First-principles data

SnGe3Te4 [R-3m]; r2SCAN+rVV10; formation energy from the elements: -0.11 eV per atom
MgZnAs2 [P21/c]; r2SCAN+rVV10; formation energy from the elements: -0.37 eV per atom
rhombohedral BaGeF6 [R-3m]; r²SCAN; formation energy from the elements: -3.37 eV per atom
monoclinic TiO2 [P2_1/m]; r²SCAN; formation energy from the elements: -3.21 eV per atom [measured: TiO2 (phase not stated): formation enthalpy -944 kJ/mol (298 K)]